r2SCAN on r2SCAN+rVV10 geometries run on monoclinic HfO2(001) after amination, with bridge-bonded NH2 at 3.8 nm⁻² and bridge-bonded OH at 3.8 nm⁻², intact adsorbed Hf(NMe2)4, 0.95 nm⁻² coverage (remark: the surface is metastable, as it has a lower form; at best metastable, as a reacted form is lower) finished: change in vacuum level on adsorption (after minus before) = 0.07 eV
r2SCAN on r2SCAN+rVV10 geometries run on β-Si3N4(0001) (6.0 NH2/nm², 6.0 NH/nm²), adsorbed product of the step N-H* + Sb(NMe2)3 → N-Sb(NMe2)2* + HNMe2, 0.67 nm⁻² coverage (remark: the product may have lower forms) finished: change in vacuum level on adsorption (after minus before) = 0.12 eV
r2SCAN on r2SCAN+rVV10 geometries run on (OH + H)/Si0.5Ge0.5(100) (Si–OH and Ge–H on each dimer, alternate sides of the row), intact adsorbed BCl3, 0.82 nm⁻² coverage (remark: one random arrangement of the alloy) finished: change in vacuum level on adsorption (after minus before) = 0.65 eV
r2SCAN on r2SCAN+rVV10 geometries run on bare (100)-oriented silicon surface with asymmetric dimers in a primitive (2×2) pattern, intact adsorbed EtNH2, 0.85 nm⁻² coverage finished: change in vacuum level on adsorption (after minus before) = -1.02 eV
r2SCAN on r2SCAN+rVV10 geometries run on bare (100)-oriented germanium surface with asymmetric dimers in a primitive (2×2) pattern, intact adsorbed EtCOOH, 0.78 nm⁻² coverage finished: change in vacuum level on adsorption (after minus before) = -0.74 eV
r2SCAN on r2SCAN+rVV10 geometries run on ZnO(0001) (wurtzite, hydroxylated, 5.6 bridging OH/nm²), intact adsorbed Si2H6, 0.92 nm⁻² coverage (remark: the slab has an unscreened polarization field; at best metastable, as a reacted form is lower; a bond of the surface opens) finished: change in vacuum level on adsorption (after minus before) = 1.16 eV
r2SCAN on r2SCAN+rVV10 geometries run on amorphous SiO2 with a surface fluorine density of 4.1 nm⁻², intact adsorbed HfF4, 0.69 nm⁻² coverage (remark: one small patch, and a learned potential made the glass; the surface is metastable, as it has a lower form) finished: change in vacuum level on adsorption (after minus before) = 0.32 eV
r2SCAN on r2SCAN+rVV10 geometries run on amorphous Ta2O5 with a surface OH density of 4.7 nm⁻², adsorbed product of the step O-H* + O-Ta(NtBu)(NEt2)2* → (O)2Ta(NtBu)(NEt2)* + HNEt2 (earlier: Ta(NtBu)(NEt2)3 binds at O-H and loses NEt2 as HNEt2), 0.79 nm⁻² coverage (remark: one small patch, and a learned potential made the glass; the surface is metastable, as it has a lower form; the product may have lower forms) finished: change in vacuum level on adsorption (after minus before) = 0.23 eV
r2SCAN on r2SCAN+rVV10 geometries run on hydroxylated rutile SnO2(110), with 4.7 terminal OH and 4.7 bridging OH per nm², adsorbed product of the step O-H* + O-ZnEt* → (O)2Zn* + C2H6 (earlier: ZnEt2 binds at O-H and loses Et as C2H6), coverage 0.78 per nm² (remark: the product may have lower forms) finished: change in vacuum level on adsorption (after minus before) = -0.38 eV
r2SCAN on r2SCAN+rVV10 geometries run on pristine monoclinic ZrO2(-111), intact adsorbed O3, 0.75 nm⁻² coverage finished: change in vacuum level on adsorption (after minus before) = 0.12 eV
r2SCAN on r2SCAN+rVV10 geometries run on hydroxyl-terminated α-Al2O3(0001) at a bridging OH coverage of 15.3 nm⁻², intact adsorbed benzaldehyde, 0.73 nm⁻² coverage finished: change in vacuum level on adsorption (after minus before) = 0.05 eV
r2SCAN on r2SCAN+rVV10 geometries run on F-covered AlN(0001) (3 F per 4 topmost Al), intact adsorbed EtOH, 1.00 nm⁻² coverage (remark: the slab has an unscreened polarization field; a bond of the surface opens) finished: change in vacuum level on adsorption (after minus before) = -0.33 eV
r2SCAN on r2SCAN+rVV10 geometries run on clean GaAs(110), reacted SF6 (split into F3S (with no bond to the surface) and 3 × F (on Ga)), 0.74 nm⁻² coverage (remark: other products may be lower) finished: change in vacuum level on adsorption (after minus before) = -0.04 eV
r2SCAN on r2SCAN+rVV10 geometries run on bare rutile TiO2(110), reacted SiMe3Cl (split into C3H9Si (on O) and Cl (on Ti)), coverage 0.87 per nm² (remark: other products may be lower) finished: change in vacuum level on adsorption (after minus before) = -0.39 eV